Computed values

Formula & Method & Shortest interfacial contact distance [angstrom] & Interfacial dipole [eV] \\
\hline
R-3m RbLuSe2(10-14) on Pn-3m Cu2O(110) & r2SCAN+rVV10 & 2.20 & -0.848 \\